Computed values

formula; space group; functional; density [g/cm³]; energy above competing phases [meV/atom]; cohesive energy [eV/atom]
rhombohedral Lu1 Rb1 S2; R-3m; r2SCAN meta-GGA; 5.16; -197; 4.85